Computed values

## Co₃NiRu₂ (112̄0) [P3m1, no. 156], 5.2 Å slab
HSE06 results
remark: doubtful: it includes the strain energy of another functional's geometry
γ_surf: 2.31 J/m^2

## Ni₅Si (101̄0) [P6̄2m, no. 189], 3.7 Å slab
HSE06 results
remark: doubtful: it includes the strain energy of another functional's geometry
γ_surf: 1.41 J/m^2

## AgCu₂Ni (112̄0) [R3m, no. 160], 3.9 Å slab
MACE-MPA-0 (machine-learned potential) results
γ_surf: 1.28 J/m^2

## ordered ZnSe₀.₅Te₀.₅ (110) [I4̄2d, no. 122], 18.6 Å slab
N12-SX results
remark: doubtful: it includes the strain energy of another functional's geometry
γ_surf: 0.29 J/m^2

## CsKNa2Te2 [P-3m1], (10-10) surface, 13.9 Å film
HSE06 results
γ_surf: 0.47 J/m^2

## Co₂Sc₃Zn (110) [P4/mmm, no. 123], 8.7 Å slab
mBEEF results
remark: doubtful: it includes the strain energy of another functional's geometry
γ_surf: 1.60 J/m^2

## ordered Ta₀.₅Nb₀.₅C (112̄0) [R3m, no. 160], 7.7 Å slab
PET-OMAD-S (machine-learned potential) results
γ_surf: 3.27 J/m^2

## Ca₂Mg₃Y (110) [P4/mmm, no. 123], 8.1 Å slab
HSE06 results
remark: doubtful: it includes the strain energy of another functional's geometry
γ_surf: 0.73 J/m^2

## ordered AlP₀.₇₅As₀.₂₅ (112̄0) [P3m1, no. 156], 3.9 Å slab
PBEsol results
γ_surf: 0.74 J/m^2

## GaNTi₃ (100) [P4/mbm, no. 127], 5.7 Å slab
PET-OMat-S (machine-learned potential) results
γ_surf: 1.92 J/m^2

## Nb₂Ta (001) [I4/mmm, no. 139], 19.7 Å slab
PBEsol results
γ_surf: 2.59 J/m^2

## CdEuPb (112̄0) [P6₃mc, no. 186], 5.0 Å slab
r2SCAN results
remark: doubtful: it includes the strain energy of another functional's geometry
γ_surf: 0.78 J/m^2

## Fe₂Mn (001) [Fmmm, no. 69], 6.0 Å slab
r2SCAN results
remark: doubtful: it includes the strain energy of another functional's geometry
γ_surf: 2.74 J/m^2

## WAlO4 [Cmmm], (100) surface, 15.9 Å film
r2SCAN+SOC results
γ_surf: 2.47 J/m^2

## Hf₆In₂N (0001) [P3̄m1, no. 164], 10.2 Å slab
HSE06 results
remark: doubtful: it includes the strain energy of another functional's geometry
γ_surf: 1.84 J/m^2

## FeSc₅Zn₄ (110) [P4/mmm, no. 123], 4.6 Å slab
SevenNet-l3i5 (machine-learned potential) results
γ_surf: 0.79 J/m^2

## CuO₆V₂ (110) [P1̄, no. 2], 9.6 Å slab
PET-OMat-S (machine-learned potential) results
γ_surf: 0.62 J/m^2

## SnZr₂ (110) [I4/mmm, no. 139], 13.1 Å slab
r2SCAN results
γ_surf: 1.45 J/m^2

## AuCaSr₂ (110) [Pnma, no. 62], 9.4 Å slab
PBEsol results
γ_surf: 0.54 J/m^2

## AlSiTa (0001) [P3₂12, no. 153], 6.7 Å slab
HSE06 results
remark: doubtful: it includes the strain energy of another functional's geometry
γ_surf: 2.26 J/m^2

## Ba₃Ge₄ (100) [Immm, no. 71], 10.6 Å slab
HSE06 results
remark: doubtful: it includes the strain energy of another functional's geometry
γ_surf: 0.38 J/m^2

## ordered Cd₀.₅Hg₀.₅S (112̄0) [R3m, no. 160], 8.3 Å slab
r2SCAN results
γ_surf: 0.33 J/m^2

## Ca₂LaZn₃ (101) [P4/mmm, no. 123], 10.3 Å slab
HSE12s results
remark: doubtful: it includes the strain energy of another functional's geometry
γ_surf: 0.89 J/m^2

## RbSbSr (101) [P4/nmm, no. 129], 9.3 Å slab
rSCAN results
remark: doubtful: it includes the strain energy of another functional's geometry
γ_surf: 0.31 J/m^2

## Cs3GaF6 [R-3], (11-20) surface, 10.1 Å film
PET-MAD-S 1.6 (machine-learned potential) results
remark: doubtful: the cells may differ in a second way, such as a distortion that only some of them made, so their differences needn't come from the stated change
γ_surf: 0.33 J/m^2

## IrNi (100) [I4₁/amd, no. 141], 5.4 Å slab
PBEsol results
γ_surf: 3.03 J/m^2

## Ir₃Zn₂ (101̄1) [R3̄m, no. 166], 7.1 Å slab
optB88-vdW results
remark: doubtful: it includes the strain energy of another functional's geometry
γ_surf: 2.30 J/m^2

## Sr3Pt4Ge2 [C2/m], (001) surface, 8.5 Å film
PET-MAD-S 1.6 (machine-learned potential) results
γ_surf: 0.74 J/m^2

## SnHg3Se4 [I-42m], (100) surface, 9.4 Å film
HSE06 results
remark: doubtful: it includes the strain energy of another functional's geometry
γ_surf: 0.26 J/m^2

## RuCoGa2 [Fm-3m], (110) surface, 6.2 Å film
PBEsol results
γ_surf: 1.93 J/m^2

## Ag₂In₂S₅Zn (010) [Cm, no. 8], 4.0 Å slab
PBEsol+D3 results
remark: doubtful: it includes the strain energy of another functional's geometry
γ_surf: 0.57 J/m^2

## C₄Hf₅N (100) [C2/m, no. 12], 14.1 Å slab
HSE06 results
remark: doubtful: it includes the strain energy of another functional's geometry
γ_surf: 4.39 J/m^2